Calculated properties

We ran HSE06 on a (100) film of YbRu2Si2 (about 8 Å thick, with Fe for the outermost Ru) and found that its theoretical energy gap is 0.00 eV.
We ran HSE12 on ZnPt₂CaSi [P4/nmm] and found that its electronic DOS in a window of about ±0.4 eV centered on the Fermi energy is 0.356 states/eV per atom.
We ran r2SCAN on AlAgCoTi [P4mm] and found that its a-axis lattice constant is 2.849 angstrom and its unit cell dimension c is 7.017 angstrom.
We ran MACE-MPA-0 (machine-learned potential) on Zn₃Au₃Ti [R3̄] and found that its formation energy per atom is -0.20 eV/atom.